low-density amorphous InGaZnO4 (5.24 g/cm³), Zn atom (neighbours O at 1.88, 2.02 and 2.22 Å; H at 1.60 Å; nearest metal Zn at 2.92 Å; 1.6 Å from the defect) at interstitial H (charge -1; as H on metal; nearest metals Zn at 1.6 Å, Zn at 2.6 Å, Ga at 2.7 Å, Zn at 3.1 Å and In at 3.1 Å)
functional: LAK on r²SCAN geometries
remark: such values missed their lab check; a learned potential made the glass; usually not the lowest form at this charge
quadrupole coupling C_Q of ⁶⁷Zn: 32.0 MHz
field-gradient asymmetry η: 0.64